| Compound | System | Functional | Remark | Lower limit of the log10 uptake rate ratio (bare Si/SiO₂) at 400 °C | Lower limit of the log10 uptake rate ratio (bare Si/SiO₂) at 500 °C | Lower limit of the log10 uptake rate ratio (bare Si/SiO₂) at 600 °C | Upper bound on log10 of the ratio of the uptake rate on bare Si to that on SiO₂ at 400 °C | Upper bound on log10 of the ratio of the uptake rate on bare Si to that on SiO₂ at 500 °C | Upper bound on log10 of the ratio of the uptake rate on bare Si to that on SiO₂ at 600 °C |
|---|---|---|---|---|---|---|---|---|---|
| clean silicon (100) with p(2×2) buckled dimers versus amorphous SiO₂ with OH groups at a density of 4.1 nm⁻² | initial uptake of B2H6 with no inhibitor, precursor supplied at 10 Pa | transition-state theory on optB88-vdW//r²SCAN+rVV10 (no better than guessing on published processes) | r2SCAN+rVV10 missed its lab check on sticking probabilities; first steps on ideal surfaces, not a film's selectivity; one patch of a glass that a learned potential made; the limits are for a further step that takes 1 s or no time; the slab has a lower form; this approach missed its lab check on selectivity; uptake on bare Si may be too low | 3.5 | 1.5 | -0.1 | 6.2 | 5.3 | 4.7 |